Calculated properties

Crystal	System	Method	Remark	Shortest bond from adsorbate Rh to surface Rh [Å]	Rh-C bond length within the adsorbate [Å]	C-O bond length within the adsorbate [Å]	Rh-Cl bond length within the adsorbate [Å]
RhCl(CO) adsorbed on Rh(211) precovered with 15.0 O per nm²	1.07 nm² cell	rev-vdW-DF2	the surface itself rearranges; the layer rearranges into a higher form than its reference, and a lower one may exist; the search may have missed a lower arrangement of the layer	3.05	1.86	1.14	2.30